r2SCAN+rVV10 run on Cd11Zn4AuTe16 (space group I-42m) finished: bulk modulus B_0 = 46 GPa
r²SCAN run on ZnAlAsSe (space group R3m) finished: heat of formation = -0.74 eV atom⁻¹